Simulation summary

## ScCr8Ti7F48 (scandium chromium titanium fluoride) (P-1, no. 2)
r²SCAN+U results
remark: the magnetic order is undecided
maximum on-site magnetic moment: 2.44 μ_B
spontaneous magnetization: 0.07 T

## manganese(II) nitrate (Pa-3, no. 205)
r²SCAN+U results
maximum on-site magnetic moment: 4.33 μ_B
spontaneous magnetization: 0.00 T
magnetic energy difference ΔE = E_other − EFM (lowest-energy other order): -1 meV per magnetic atom

## RaCaNi (P21/m)
r²SCAN+rVV10 results
remark: the magnetic order is undecided
maximum on-site magnetic moment: 0.11 μ_B
spontaneous magnetization: 0.01 T
Fermi-level spin polarization magnitude: 29 %
magnetic energy difference ΔE = E_other − EFM (lowest-energy other order): 1 meV per magnetic atom

## intermetallic Zr6NiGa2 (P-62m, no. 189)
r2SCAN results
maximum on-site magnetic moment: 0.05 μ_B
spontaneous magnetization: 0.05 T
Fermi-level spin polarization magnitude: 19 %

## YMnSi (yttrium manganese silicide) (Pnma, no. 62)
r2SCAN results
maximum on-site magnetic moment: 3.66 μ_B
spontaneous magnetization: 0.00 T
Fermi-level spin polarization magnitude: 0.00 %
magnetic energy difference ΔE = E_other − EFM (lowest-energy other order): -116 meV per magnetic atom

## rubidium tetrafluoroferrate(III) (P4/mmm, no. 123)
r²SCAN+U results
maximum on-site magnetic moment: 4.03 μ_B
spontaneous magnetization: 0.00 T
magnetic energy difference ΔE = E_other − EFM (lowest-energy other order): -116 meV per magnetic atom

## Ti3SnO (titanium tin oxide) (Pm-3m, no. 221)
r2SCAN results
maximum on-site magnetic moment: 0.64 μ_B
spontaneous magnetization: 0.52 T
Fermi-level spin polarization magnitude: 9 %
magnetic energy difference ΔE = E_other − EFM (lowest-energy other order): 10 meV per magnetic atom

## chromium uranate (Pbcn, no. 60)
r²SCAN+U results
maximum on-site magnetic moment: 2.39 μ_B
spontaneous magnetization: 0.63 T
magnetic energy difference ΔE = E_other − EFM (lowest-energy other order): 4 meV per magnetic atom

## Ca8Mn15NiSb16 (calcium manganese nickel antimonide) (Cm, no. 8)
r²SCAN+rVV10 results
remark: the magnetic order is undecided
maximum on-site magnetic moment: 4.20 μ_B
spontaneous magnetization: 0.07 T
Fermi-level spin polarization magnitude: 23 %
magnetic energy difference ΔE = E_other − EFM (lowest-energy other order): -196 meV per magnetic atom

## Li7W5O16 (lithium tungsten oxide) (P1, no. 1)
r²SCAN+U+rVV10 results
maximum on-site magnetic moment: 0.58 μ_B
spontaneous magnetization: 0.00 T

## intermetallic HfFe3 (P6_3/mmc, no. 194)
r2SCAN results
maximum on-site magnetic moment: 2.64 μ_B
spontaneous magnetization: 1.27 T
Fermi-level spin polarization magnitude: 2 %
magnetic energy difference ΔE = E_other − EFM (lowest-energy other order): 80 meV per magnetic atom

## Pa3Pd7P4 (C2/m)
r2SCAN results
maximum on-site magnetic moment: 0.33 μ_B
spontaneous magnetization: 0.04 T
Fermi-level spin polarization magnitude: 19 %
magnetic energy difference ΔE = E_other − EFM (lowest-energy other order): 4 meV per magnetic atom

## Bi12NiTa3O28 (bismuth nickel tantalum oxide) (P1, no. 1)
HSEsol results
remark: the magnetic order is undecided
maximum on-site magnetic moment: 0.27 μ_B
spontaneous magnetization: 0.02 T

## Mn6BP (C2, no. 5)
r2SCAN results
maximum on-site magnetic moment: 3.28 μ_B
spontaneous magnetization: 0.00 T
Fermi-level spin polarization magnitude: 0.00 %

## intermetallic Ti5V (Amm2, no. 38)
r2SCAN results
maximum on-site magnetic moment: 1.99 μ_B
spontaneous magnetization: 0.00 T
Fermi-level spin polarization magnitude: 0.00 %

## Mg2MnIr5B2 (magnesium manganese iridium boride) (P4/mbm, no. 127)
r2SCAN results
maximum on-site magnetic moment: 3.42 μ_B
spontaneous magnetization: 0.00 T
Fermi-level spin polarization magnitude: 0.00 %
magnetic energy difference ΔE = E_other − EFM (lowest-energy other order): -127 meV per magnetic atom

## CuCrAs2Se6 (C2)
r²SCAN+rVV10 results
remark: the magnetic order is undecided
maximum on-site magnetic moment: 2.85 μ_B
spontaneous magnetization: 0.15 T
magnetic energy difference ΔE = E_other − EFM (lowest-energy other order): 0.0 meV per magnetic atom

## LaFe2Ge2 (I4/mmm)
r2SCAN results
maximum on-site magnetic moment: 2.86 μ_B
spontaneous magnetization: 0.69 T
Fermi-level spin polarization magnitude: 41 %
magnetic energy difference ΔE = E_other − EFM (lowest-energy other order): 12 meV per magnetic atom

## intermetallic ZrCoNi (Imma, no. 74)
r2SCAN results
maximum on-site magnetic moment: 1.41 μ_B
spontaneous magnetization: 0.00 T
Fermi-level spin polarization magnitude: 0.00 %
magnetic energy difference ΔE = E_other − EFM (lowest-energy other order): -18 meV per magnetic atom

## Y2S (yttrium sulfide) (R-3m, no. 166)
r2SCAN results
maximum on-site magnetic moment: 0.10 μ_B
spontaneous magnetization: 0.00 T
Fermi-level spin polarization magnitude: 0.00 %
magnetic energy difference ΔE = E_other − EFM (lowest-energy other order): -11 meV per magnetic atom

## CaNdBi (I4/mmm)
r²SCAN+rVV10 results
remark: 4f moments left out; the magnetic order is undecided
maximum on-site magnetic moment: 0.26 μ_B
spontaneous magnetization: 0.05 T
Fermi-level spin polarization magnitude: 1 %
magnetic energy difference ΔE = E_other − EFM (lowest-energy other order): 0.0 meV per magnetic atom

## intermetallic Mn8Co (I4/mmm, no. 139)
r2SCAN results
maximum on-site magnetic moment: 3.79 μ_B
spontaneous magnetization: 0.00 T
Fermi-level spin polarization magnitude: 0.00 %

## intermetallic Zr2Zn2Al (Fdd2, no. 43)
r2SCAN results
remark: the magnetic order is undecided
maximum on-site magnetic moment: 0.19 μ_B
spontaneous magnetization: 0.10 T
Fermi-level spin polarization magnitude: 13 %
magnetic energy difference ΔE = E_other − EFM (lowest-energy other order): 3 meV per magnetic atom

## Sr2CuIrO6 (I4/m)
r²SCAN+U results
maximum on-site magnetic moment: 1.11 μ_B
spontaneous magnetization: 0.00 T
magnetic energy difference ΔE = E_other − EFM (lowest-energy other order): -29 meV per magnetic atom